Calculated properties

## Ce-doped monoclinic HfO2 (P21/c) with 12.5% of cation sites substituted, clamped to the polar phase's (001) plane at -2% biaxial strain, in its own lowest orientation, one quasi-random Hf28Ce4O64 cell
r2SCAN+rVV10 results
remark: the monoclinic phase is strongly distorted
beta angle of the monoclinic unit cell: 98.6 °
cell volume normalized per cation site: 34.54 Å3
half the trace of the in-plane stress tensor (tensile positive): -7.5 GPa